Simulation summary

AuNdO2 (space group R-3m, rhombohedral)
functional: PBEsol
net magnetic moment μ: 0.72 μB/atom

Co4Ni3Ti (space group I4/mmm, tetragonal), P = 9 GPa
functional: PBEsol
cell length a: 3.977 Å
c lattice constant: 10.60 Å
ρ: 9.112 g cm⁻³
average nearest-neighbor distance: 2.345 Å
avg. NN distance at the Ni site (14 neighbors): 2.539 Å

C2H6Hg2O6S2 (space group C2/c, monoclinic), P = 1.5 GPa
functional: LDA
calculated bandgap energy: 3.20 eV

Ba3Ge3Pb2SbSr3 (space group C2, monoclinic), +2% (010) biaxial strain, out-of-plane dimension fixed
functional: r2SCAN
average nearest-neighbor distance: 3.217 Å
shortest Ge–neighbor distance in the first coordination shell: 2.909 Å
longest Ge bond length in the first coordination shell: 2.935 Å